| compound | space group | case | method | remark | result |
|---|---|---|---|---|---|
| the aqueous cleavage of the Si-N bond of SiF3-N(SiH3)2 (a cluster model of silicon nitride) by acetic acid | - | 3 further explicit waters, etchant at 1 mol/L, associative path | ωB97M-V/C-PCM//B3LYP-D4 | this method missed its lab check; no saddle was found, so a constrained structure stands in for it | Gibbs energy of the first transition state relative to the separated reactants (Si-O forms, 25 °C) 40.1 kJ/mol |
| hexagonal La2O3 | P-3m1 | N on O's site next to Y on La's site, charge 0, spin 1/2, on the O site with 6 La at a mean 2.73 Å, about Cs symmetry, nucleus: O with 4 La at 2.36 to 2.40 Å, 3.1 Å from the atom with the most spin | HSE | - | isotropic ¹⁷O hyperfine coupling a -1.29 MHz; axial ¹⁷O hyperfine coupling b (A∥ = a + 2b) -1.68 MHz; quadrupole coupling eQVzz/h of ¹⁷O -0.20 MHz; field-gradient asymmetry η 0.39; net spin on the atom (in its Voronoi cell) 0.010 electrons; net p spin on the atom (in its PAW sphere) 0.007 electrons |
| zincblende AlP | - | Cu incorporated on the Al sublattice (Cu_Al) | DD-RSH-CAM | this method missed its lab check on levels | zero phonon line (electron capture at charge 0) 1.86 eV; relaxation energy (electron capture at charge 0) 0.25 eV; mean phonon energy (electron capture at charge 0) 39 meV; lower bound on the Huang Rhys factor (electron capture at charge 0) 6.4; classical barrier to nonradiative capture (electron capture at charge 0) 2.57 eV; emission peak if radiative (electron capture at charge 0) 1.60 eV |
| wurtzite AlN | P63mc | W incorporated on the Al sublattice (W_Al), charge +1, spin 1, about C3v symmetry, nucleus: Al with 4 N at 1.89 to 1.91 Å, 3.26 Å from the atom with the most spin, mean of 3 alike | DD-PBE0 on HSE06 geometries | the sign means little, as η is near 1 | quadrupole coupling eQVzz/h of ²⁷Al -1.64 MHz |
| amorphous gallium zinc oxide with an atomic Ga:Zn ratio of 5:1 | - | O atom (bonded to 3 Ga; 3.09 Å from the defect) at an O vacancy (charge +2; the missing O was bonded to 3 Ga and 1 Zn; nearest metals Ga at 1.9 Å, Ga at 2.3 Å, Zn at 2.5 Å, Ga at 2.8 Å and Ga at 3.0 Å) | r²SCAN | not checked against measurements; a learned potential made the glass; includes a lasting rearrangement of the glass; without the cell's charged background, about 0.2 eV higher per unit of positive charge; with the core hole its sign may differ | initial-state O 1s binding-energy shift (relative to its element's mean in the defect-free film) 0.32 eV; initial-state O 1s binding-energy shift (relative to the same atom without the defect) -0.27 eV |
| isolated Hf atom on defective free-standing ML 1T-HfSe2 (one V_Se, upper Se sublayer) | - | adsorption from the upper side, 47 sheet atoms per supercell | HSE06+rVV10 on r2SCAN+rVV10 geometries | - | highest filled level relative to the vacuum (on the atom's side) -5.01 eV; lowest empty level relative to the vacuum (on the atom's side) -4.41 eV |
| SiO2/Si(001) | - | Si atom (bonded to 3 O at 1.63 to 1.65 Å and 1 B at 2.02 Å; bonded to the added B; 0.3 Å into the Si from the interface) at a Si dangling bond (backed by three Si, a model of the Pb1 centre) with B in place of the Si (charge -1; spin moment 1 μB; 1.0 Å into the Si from the interface) in a stack | PBEsol ΔSCF on HSE06 geometries | atoms' shifts narrowly missed their lab check; one small model of the interface; the mean of any spin-split line; the frozen core made Si's shifts 12% too large in test molecules | core-level Si 2p binding-energy shift (relative to the mean line inside the Si without the defect) 1.28 eV |
| amorphous In-Ga-Zn oxide (In:Ga:Zn = 1:1:4) | - | Zn atom (bonded to 5 O; to 4 O without the defect; 3.98 Å from the defect) at an O vacancy (charge +2; the missing O was bonded to 4 Zn; nearest metals Zn at 1.9 Å, Zn at 2.0 Å, Zn at 2.2 Å, Zn at 2.5 Å and Zn at 3.4 Å) | r²SCAN | not checked against measurements; a learned potential made the glass; includes a lasting rearrangement of the glass; without the cell's charged background, about 0.2 eV higher per unit of positive charge; with the core hole its sign may differ | initial-state Zn 1s binding-energy shift (relative to its element's mean in the defect-free film) 0.16 eV; initial-state Zn 1s binding-energy shift (relative to the same atom without the defect) 0.40 eV |
| amorphous indium zinc oxide with an atomic In:Zn ratio of 2:1 | - | O atom (bonded to 3 In; 3.70 Å from the defect) at an O vacancy holding two H (charge 0; as two H on metals; the missing O was bonded to 4 In; nearest metals In at 1.9 Å, In at 2.1 Å, In at 2.4 Å, In at 2.6 Å and In at 3.4 Å) | LAK on r2SCAN geometries | such values missed their lab check; a learned potential made the glass | quadrupole coupling C_Q of ¹⁷O 3.30 MHz |
| amorphous Ga-Zn oxide (Ga:Zn = 1:5) | - | O atom (bonded to 1 Ga and 2 Zn; 2.30 Å from the defect) at interstitial H (charge -1; as H on metal; nearest metals Zn at 1.6 Å, Zn at 1.7 Å, Zn at 3.1 Å, Zn at 3.5 Å and Ga at 3.5 Å) | LAK on r2SCAN geometries | such values missed their lab check; a learned potential made the glass; usually not the lowest form at this charge; includes a lasting rearrangement of the glass | quadrupole coupling C_Q of ¹⁷O 3.78 MHz |
| amorphous indium zinc oxide with an atomic In:Zn ratio of 1:1 | - | O atom (neighbours Zn at 1.93 Å (which has 4 O), In at 2.03 Å (4 O), Zn at 2.05 Å (5 O), Zn at 2.08 Å (4 O); 2.42 Å from the defect) at an O vacancy (charge +2; the missing O was bonded to 2 In and 2 Zn; nearest metals In at 2.4 Å, In at 2.7 Å, Zn at 2.7 Å, Zn at 2.7 Å and Zn at 2.7 Å) | LAK on r2SCAN geometries | such values missed their lab check; a learned potential made the glass | quadrupole coupling C_Q of ¹⁷O 2.31 MHz; field-gradient asymmetry η 0.88 |
| diamond cubic Si | - | Cr–Ga defect pair (Cr_i–Ga_Si), charge +1, spin 2, about Cs symmetry, nucleus: Si with 4 Si at 2.33 to 2.36 Å, 4.85 Å from the atom with the most spin, mean of 2 alike | HSE | the isotropic part lacks core polarization | isotropic ²⁹Si hyperfine coupling a -5.23 MHz; axial ²⁹Si hyperfine coupling b (A∥ = a + 2b) -0.34 MHz |
| α-cristobalite SiO2(101) with 4.9 single silanols per nm² | - | band of the symmetric Si-C stretch of CH3 bonded to Si (mixed with the symmetric Si-O stretch of O bonded to two Si; one mode per cell) at the reacting site before the step O-SiMe3* + AlMe3 → O-AlMe2* + SiMe4 (earlier: SiMe3(NMe2) binds at O-H and loses NMe2 as HNMe2), 1.6 nm² cell | rev-vdW-DF2 | such values missed their lab check in r2SCAN+rVV10; less sure, as it couples to atoms that were held | harmonic wavenumber 579 cm-1 |
| ClF3 on the aminated (001) surface of monoclinic HfO2, carrying 3.8 bridging NH2 and 3.8 bridging OH groups per nm² | - | intact molecule, surface coverage 0.95 nm^-2 | HSE06-D3//r2SCAN+rVV10 | not checked against measurements; the surface is metastable, as it has a lower form; at best metastable, as a reacted form is lower in r2SCAN+rVV10 | adsorption energy (negative if bound) -0.52 eV |
| Nb-Al compound NbAl3 | I4/mmm | D0₂₂, equal biaxial tensile strain within the (110) plane, zero stress along the plane normal | GGA-PBEsol | - | mean in-plane true stress (at 12% biaxial strain) 22.5 GPa |
| β-Si3N4(0001) with surface group densities of 6.0 nm⁻² for NH2 and 6.0 nm⁻² for NH | - | etch step (*N)2(*NH)Si(CF3) + HF(g) → (*N)2(*NH)SiF + CHF3(g) (HF replacing CF3), cell area 1.50 nm² | HSE06-D3(BJ)//r2SCAN+rVV10 | r2SCAN+rVV10 missed its lab check on barriers; a higher saddle may lie on the way; a lower path may exist | activation barrier (from the adsorbed state) 2.75 eV; transition-state energy (relative to the separated reactants) 2.11 eV; reverse barrier (from the adsorbed products) 4.16 eV |
| amorphous SiBCN with 8 at.% H (Si28B24N54C8H10 model) | - | reaction B-C + CH3OH → B-OCH3 + H-C of one molecule with one B-C bond, mean from a sample of 3 typical bonds | r2SCAN on r2SCAN+rVV10 geometries | barely checked against measurements; the glass is a bond-switching model; this glass's gap and easiest reactions may be those of defects; probably about 0.2 eV too low, to judge by coupled cluster on molecules; many such bonds gave no path; at some sites it includes the molecule's move from another atom, where it may react more easily | activation barrier (from the molecule's lowest state beside the bond) 2.72 eV |
| tetragonal rutile SnO2 | - | N–In defect pair (N_O–In_Sn), charge +3, spin 1/2, about C1 symmetry, nucleus: O with 1 N at 1.34 Å and 2 Sn at 2.16 to 2.35 Å, 1.34 Å from the atom with the most spin | HSE | - | principal ¹⁷O hyperfine value (smallest in size) 10.5 MHz; principal ¹⁷O hyperfine value (middle in size) 13.0 MHz; principal ¹⁷O hyperfine value (largest in size) -98.7 MHz; core-polarization part of the isotropic ¹⁷O hyperfine coupling 29.6 MHz |
| ordered Mg0.5Zn0.5Se | P-4m2 | Ti incorporated on the Mg sublattice (Ti_Mg), alloy with ordered site occupancies | DD-RSH-CAM | this method missed its lab check on levels | emission width at 300 K (hole capture at charge 0) 0.38 eV |
| MoO2Br2 on NH-precovered Mo(321) (12.6 NH/nm²) | - | supercell area of 1.11 nm² | optB88-vdW//rev-vdW-DF2 | the same calculation in rev-vdW-DF2 missed its lab check on clean surfaces; it may split as it lands; a ligand has nearly left the adsorbed molecule | adsorption energy (negative if bound) -3.68 eV |
| surface reaction CF4_ads → CF3_ads + F_ads on single-crystal Ir(100) | - | - | harmonic transition-state theory on rev-vdW-DF2 | this method missed its lab check on barriers | log10 of the forward rate constant in s⁻¹ (200 °C) -6.9; log10 of the forward rate constant in s⁻¹ (300 °C) -3.3; log10 of the forward rate constant in s⁻¹ (400 °C) -0.8; log10 of the backward rate constant in s⁻¹ (300 °C, per site at unit coverages) -6.8; log10 of the reaction probability per collision from the gas (300 °C) -16.8 |
| wurtzite GaN | P63mc | Cd–B defect pair (Cd_Ga–B_Ga), charge -1, C1 symmetry, local vibrational mode: the 5th highest of 7, in a phonon gap | r²SCAN | - | share of the mode's kinetic energy (on the defect's B) 0.21; share of the mode's kinetic energy (on an N 1.57 Å from the defect's B) 0.20; share of the mode's kinetic energy (on an N 1.69 Å from the defect's B) 0.14; share of the mode's kinetic energy (on an N 1.71 Å from the defect's B) 0.13; share of the mode's kinetic energy (on an N 1.65 Å from the defect's B) 0.10; angle of the motion from the c axis (for the defect's B) 70 degrees |
| ZrSiO4 | I41/amd | H–Al defect pair (H_i–Al_Si), lowest-energy configuration for each charge state | HSEsol | the pair may not be bound; not checked against measurements | transition level above valence band (0/-2) 5.29 eV; pressure coefficient of the transition level's height above the valence band (0/-2) 10 meV/GPa; pressure coefficient of the transition level's depth below the conduction band (0/-2) 15 meV/GPa |
| In-Ga-Zn oxide (amorphous, 3:2:1 metal atomic ratio) | - | O atom (bonded to 3 In and 1 Ga; 3.53 Å from the defect) at interstitial H (charge +1; as a hydroxyl; nearest metals Ga at 2.4 Å, Zn at 2.7 Å, In at 2.7 Å, Ga at 2.8 Å and In at 3.2 Å) | LAK on r2SCAN geometries | such values missed their lab check; a learned potential made the glass | quadrupole coupling C_Q of ¹⁷O 3.44 MHz |
| Al(acac)(CH3)2(ads) → Al(CH3)2(ads) + acac(ads) on Ni(111) | - | acac: acetylacetonate | rev-vdW-DF2 | this method puts whole depositions too far uphill; a pose with a barely broken bond is lower | reaction energy (each species adsorbed separately) 0.68 eV |
| sodium- and boron-codoped wurtzite ZnO, with 25% and 25% of cation sites occupied, respectively | - | fully relaxed, single Zn24Na12B12O48 SQS, single domain | r2SCAN+rVV10 | this method missed its lab check; uncertain, as one strain is very soft | piezoelectric constant d33 19.6 pm/V; piezoelectric constant d31 -7.8 pm/V; piezoelectric constant d15 -14.3 pm/V |
| TiBr4 adsorbed on the I-precovered Si-terminated C54-TiSi2(111) surface (5.9 I/nm²) | - | supercell area of 1.36 nm² | rev-vdW-DF2 | this method missed its lab check on clean surfaces; an adsorbed state may be short-lived; the layer has a lower arrangement that the search missed; it binds differently on the clean surface | change in adsorption energy from the clean surface (positive if weaker) 0.48 eV |
| iridium oxide (IrO2) | P42/mnm | interstitial Ge atom (Ge_i) | r²SCAN | not checked against measurements; it pushes an atom of Ir off its site | solution energy (against bulk Ge) 3.26 eV |
| amorphous indium zinc oxide with an atomic In:Zn ratio of 5:1 | - | In atom (bonded to 6 O; 3.77 Å from the defect) at an O vacancy (charge +2; the missing O was bonded to 4 In; nearest metals In at 2.4 Å, In at 2.4 Å, In at 2.5 Å, In at 2.6 Å and Zn at 3.7 Å) | HSE06 on r2SCAN geometries | such values missed their lab check, which had only other elements; a learned potential made the glass; the sign means little, as η is near 1 | quadrupole coupling C_Q of ¹¹⁵In 234 MHz |
| (111)-oriented CaTiO3/CaZrO3 perovskite superlattice | - | 3/1 cation-layer stacking, stress-free P21/c structure, a_pc ≤ b_pc ≤ c_pc, monodomain, fixed strain, T = 0 K | r2SCAN+rVV10 with PBEsol's Born charges and ε∞ | this method missed its lab check; r2SCAN+rVV10 overestimates undoped CaTiO3's permittivity | mean static permittivity 136; static permittivity normal to the layers 111; static permittivity along a 125; static permittivity along b 141; static permittivity along c 141 |
| clean monoclinic ZrO2(-111) surface | - | N atom (bonded to 2 C and Ti, and to Zr of the surface; one of 2 alike) of intact adsorbed Ti(NMe2)4, adsorbed at a surface density of 0.75 × 10¹⁴ per cm² | r2SCAN+rVV10 | - | bond length N-C 1.46 Å; bond length N-Ti 2.13 Å; bond length N-Zr (to the surface) 2.29 Å; height above the adsorbate-free surface's top heavy atom 1.4 Å |
| α-Al2O3 | R-3c | Hf on Al's site next to N on O's site, charge -1, spin 1/2, about C1 symmetry, nucleus: O with 3 Al at 1.81 to 2.05 Å and 1 Hf at 2.21 Å, 2.21 Å from the atom with the most spin | HSE | - | isotropic ¹⁷O hyperfine coupling a -12.7 MHz; axial ¹⁷O hyperfine coupling b (A∥ = a + 2b) -3.82 MHz; net spin on the atom (in its Voronoi cell) 0.044 electrons; net s spin on the atom (in its PAW sphere) 0.001 electrons; net p spin on the atom (in its PAW sphere) 0.010 electrons |